Calculations on Pt₃Te₄ (P-3m1) (spin-orbit: if heavy) with the bands' velocities (r2SCAN, with PBEsol's spin-orbit correction) yield a plasma energy in r2SCAN of 3.21 eV.
Calculations on Ti₅CuBi₃ (P6₃/mcm) with the bands' velocities (r2SCAN, with PBEsol's spin-orbit correction) yield a plasma energy in r2SCAN of 2.50 eV.
With the bands' velocities (r2SCAN, with PBEsol's spin-orbit correction), we obtain for Y₃BiSb₂ (Immm) (spin-orbit: if heavy) a plasma energy in r2SCAN of 2.05 eV.
With the bands' velocities (r2SCAN, with PBEsol's spin-orbit correction), we obtain for NiCo2Te4 (Fd-3m) (spin-orbit: if heavy) a plasma energy in r2SCAN of 2.24 eV.
With the bands' velocities (r2SCAN, with PBEsol's spin-orbit correction), we obtain for Sc₃BiSb₂ (P-3m1) (spin-orbit: if heavy) a plasma energy in r2SCAN of 2.49 eV.
With the bands' velocities (r2SCAN, with PBEsol's spin-orbit correction), we obtain for OsO₂ (P4₂/mnm) (spin-orbit: if heavy) a plasma energy in r2SCAN of 2.73 eV.
Calculations on Ge3Te4 (R-3m) (spin-orbit: if heavy) with the bands' velocities (r2SCAN, with PBEsol's spin-orbit correction) yield a plasma energy in r2SCAN of 3.79 eV.
With r²SCAN, we obtain for Ti₂NbB₆ (P6/mmm) a plasma energy in r2SCAN of 5.92 eV, a resistivity at 300 K of a square wire 8 nm wide in r2SCAN of 19.0 μΩ cm, a phonon-limited resistivity at 77 K by Ziman's formula of 0.29 μΩ cm, a Drude lifetime of the electrons at 300 K in r2SCAN of 20.2 fs, a rise of the phonon-limited resistivity with temperature at 300 K in r2SCAN of 0.513 % per K and a ratio of the highest to the lowest resistivity by direction in r2SCAN of 1.10.
Calculations on Ti₃CN₂ (C2/c) with r²SCAN yield a plasma energy in r2SCAN of 5.63 eV, a resistivity at 300 K of a square wire 8 nm wide in r2SCAN of 25.9 μΩ cm, a phonon-limited resistivity at 77 K by Ziman's formula in r2SCAN of 0.81 μΩ cm, a Drude lifetime of the electrons at 300 K in r2SCAN of 9.6 fs, a rise of the phonon-limited resistivity with temperature at 300 K of 0.485 % per K and a ratio of the highest to the lowest resistivity by direction in r2SCAN of 1.85.
With the bands' velocities (r2SCAN, with PBEsol's spin-orbit correction), we obtain for Y₃Pd₇Au₂ (P4/mmm) (spin-orbit: if heavy) a plasma energy in r2SCAN of 3.46 eV.
Calculations on Ti₄B₂C₂O (P6₃/mmc) with r²SCAN yield a plasma energy in r2SCAN of 2.70 eV, a resistivity at 300 K of a square wire 8 nm wide in r2SCAN of 56.9 μΩ cm, a phonon-limited resistivity at 77 K by Ziman's formula of 1.45 μΩ cm, a Drude lifetime of the electrons at 300 K in r2SCAN of 20.8 fs, a rise of the phonon-limited resistivity with temperature at 300 K in r2SCAN of 0.487 % per K and a ratio of the highest to the lowest resistivity by direction in r2SCAN of 1.72.
With the bands' velocities (r2SCAN, with PBEsol's spin-orbit correction), we obtain for ScZr4Os5 (C2/m) a plasma energy in r2SCAN of 4.77 eV.
Calculations on Ca (I4/mmm) with r²SCAN yield a plasma energy in r2SCAN of 4.88 eV, a resistivity at 300 K of a square wire 8 nm wide in r2SCAN of 26.6 μΩ cm, a phonon-limited resistivity at 77 K by Ziman's formula in r2SCAN of 1.96 μΩ cm, a Drude lifetime of the electrons at 300 K in r2SCAN of 22.6 fs, a rise of the phonon-limited resistivity with temperature at 300 K in r2SCAN of 0.343 % per K and a ratio of the highest to the lowest resistivity by direction in r2SCAN of 1.02.
Calculations on HoIr₃B₂ (P6/mmm) with r²SCAN yield a plasma energy in r2SCAN of 4.43 eV, a resistivity at 300 K of a square wire 8 nm wide in r2SCAN of 37.0 μΩ cm, a phonon-limited resistivity at 77 K by Ziman's formula in r2SCAN of 11.05 μΩ cm, a Drude lifetime of the electrons at 300 K in r2SCAN of 4.8 fs, a rise of the phonon-limited resistivity with temperature at 300 K in r2SCAN of 0.355 % per K and a ratio of the highest to the lowest resistivity by direction of 2.70.
With the bands' velocities (r2SCAN, with PBEsol's spin-orbit correction), we obtain for TaZn₂ (Fd-3m) (spin-orbit: if heavy) a plasma energy in r2SCAN of 4.09 eV.
With the bands' velocities (r2SCAN, with PBEsol's spin-orbit correction), we obtain for Hf2PbC (P63/mmc) (spin-orbit: if heavy) a plasma energy in r2SCAN of 4.96 eV.